- GaN(0001):H, reaction Mg(C5H5)2(g) + H* → MgC5H5* + C5H6(g) (exchange with a surface group; the molecule's C atom bonds to the surface group's H atom, and the rest of the molecule stays on the surface) at a surface Ga atom, θ_H = 0.75 ML, cell area 1.05 nm²: RPBE//r²SCAN+rVV10 (remark: not checked against measurements; crowded by its periodic images; other bonds change too) energy barrier measured from the adsorbed state 1.36 eV, apparent barrier referenced to separated reactants 1.81 eV, reverse barrier (from the adsorbed state) 0.32 eV
- Si(001)-(2×1)-Cl surface with SB steps (rebonded), reaction GeH2(g) + Cl* → GeH2Cl* (insertion in a surface bond) at a surface Si atom that is rebonded to a step, surface supercell of 4.73 nm²: HSE06-D3(BJ)//r²SCAN+rVV10 (remark: not checked against measurements) energy barrier measured from the adsorbed state 1.26 eV, apparent barrier referenced to separated reactants -0.14 eV, reverse activation energy 1.93 eV
- clean W(110), reaction Mo(NtBu)2(NMe2)2 → Mo(NtBu)(NMe2)2* + NtBu* (Mo(NtBu)2(NMe2)2 = bis(tert-butylimido)bis(dimethylamido)molybdenum), supercell area of 1.48 nm²: rev-vdW-DF2//r²SCAN+rVV10 (remark: r2SCAN+rVV10 missed its lab check on barriers; other bonds change too; the saddle covers only part of the step) reaction barrier from the adsorbed state 0.38 eV, transition-state energy referenced to the reactants at infinite separation -4.45 eV
- bare (0001) surface of β-Si3N4, etch step HCl(g) → Cl (on 1 Si) + H (on 1 N) (HCl splitting its H-Cl bond, starting over Si and N), in-plane cell area of 1.50 nm²: r²SCAN+rVV10 (remark: not checked against measurements; no saddle was found; the barrier from the intact adsorbed state is unknown; the surface is metastable, as it has a lower form) activation energy barrier with the start of the path taken as zero 0.00 eV
- a-SiO2 with a surface Si-CH3 concentration of 4.1 × 10¹⁴ cm⁻², etch step (*O)2Si(CH3)2 + HF(g) + HF(g) → (*O)2SiF(CH3) + CH4(g) + HF(g) (HF replacing CH3, with a second HF as the proton's relay), 1.45 nm² slab cell, reaction at the Si with starting bonds of 1.64 and 1.65 Å to O and 1.84 and 1.85 Å to C, of which the 1.85 Å one is cleaved: rev-vdW-DF2//r²SCAN+rVV10 (remark: r2SCAN+rVV10 missed its lab check on barriers; may include the release of crowding strain; one patch of a glass that a learned potential made; one site of one small amorphous model) activation energy Ea with respect to the adsorbed reactant state 1.93 eV, ΔE‡ measured from the separated reactants 1.06 eV, ΔE‡_rev (adsorbed products → TS) 3.08 eV
- MgO(100) (clean surface), etch step CF3I(g) → CF3 (on 2 Mg and 1 O) + I (on 2 Mg) (CF3I breaking its C-I bond), in-plane cell area of 1.41 nm²: RPBE//r²SCAN+rVV10 (remark: not checked against measurements; a lower path may exist) activation energy Ea with respect to the adsorbed reactant state 2.27 eV, ΔE‡ measured from the separated reactants 2.53 eV, reverse activation energy 3.11 eV, largest energy rise from any state to a later one on the reaction profile (overall barrier) 2.53 eV
- a-HfO2 with a surface OH coverage of 6.7 per nm², reaction O-[C6H11]* + Ru(EtCp)2 → O-Ru(EtCp)* + [C6H11]EtCp (Ru(EtCp)2 = bis(ethylcyclopentadienyl)ruthenium) at a full inhibitor layer of 3-hexyne (bound by hexyne + H* → C6H11*; 2.5 per nm²), less one molecule per cell,, supercell area of 1.19 nm²: HSE06-D3(BJ)//r²SCAN+rVV10 (remark: not checked against measurements; crowded by its periodic images; one patch of a glass that a learned potential made) reaction barrier from the adsorbed state 3.85 eV
- H/O/TiN(111) with a full O layer on the next-layer N sites and an H:O ratio of 1:3, H sitting on O, reaction OH* + aniline → NHPh* + H2O, supercell area of 0.93 nm²: r²SCAN+rVV10 (remark: this method missed its lab check on barriers) reaction barrier from the adsorbed state 3.34 eV, transition-state energy referenced to the reactants at infinite separation 2.43 eV
- a-Al2O3 with a surface OH coverage of 7.2 per nm², reaction PH2(tBu) → C4H10P* + H* (by P-H scission, with the H going to the surface's O; PH2(tBu) = (tert-butyl)phosphine), supercell area of 1.11 nm²: r²SCAN+rVV10 (remark: this method missed its lab check on barriers; a lower path may exist; one patch of a glass that a learned potential made; the slab has a lower form) reaction barrier from the adsorbed state 1.76 eV, transition-state energy referenced to the reactants at infinite separation 0.82 eV
- hydroxylated monoclinic-phase ZrO2 (-111), bridging OH site density 4.5 per nm², reaction O-Hf(NMe2)3* + H2O → O-Hf(NMe2)2(OH)* + HNMe2 (co-reactant's ligand exchange; following O-H* + Hf(NMe2)4 → O-Hf(NMe2)3* + HNMe2; the grafted Hf is bonded to two O of the surface), surface supercell of 1.33 nm²: RPBE//r²SCAN+rVV10 (remark: r2SCAN+rVV10 missed its lab check on barriers; the barrier may be largely the molecule's release from another site) energy barrier measured from the adsorbed state 1.14 eV, apparent barrier referenced to separated reactants 0.59 eV, ΔE‡_rev (adsorbed products) 0.85 eV
- organosilicate glass (SiCOH) with one methyl group to each Si (modelled as Si22C22O33H66), reaction Si-CH3 + HCl → Si-Cl + CH4 of one molecule with one Si-CH3 bond, at the bond with the lowest transition state found: PBE0-D3(BJ) on r²SCAN+rVV10 geometries (remark: barely checked against measurements; the glass is a bond-switching model; probably about 0.2 eV too low, to judge by coupled cluster on molecules) activation energy Ea from the lowest-energy pre-reaction state at the bond 1.59 eV
- OH-terminated amorphous InGaZnO4 (6.9 OH/nm²), reaction O-ZrCl3* + H2O → O-ZrCl2(OH)* + HCl (co-reactant's ligand exchange; following O-H* + ZrCl4 → O-ZrCl3* + HCl; the grafted Zr is bonded to one O and one OH of the surface), surface supercell of 1.16 nm²: ωB97M-V//r²SCAN+rVV10 (remark: r2SCAN+rVV10 missed its lab check on barriers; a higher saddle may lie on the way; one patch of a glass that a learned potential made; other bonds change too; the reference surface relaxed to a lower form) energy barrier measured from the adsorbed state 1.04 eV, apparent barrier referenced to separated reactants 0.20 eV, ΔE‡_rev (adsorbed products) 0.10 eV, overall energy barrier including desorption (largest rise from any state to a later one) 1.25 eV